Q: What does r²SCAN give for BaSr2CaIr4 [Pm] (1 + 1 superlattice)?
A: The mean distance from Ba to its 13 nearest neighbours is 3.617 Å and the mean distance from Ca to its 13 nearest neighbours is 3.532 Å.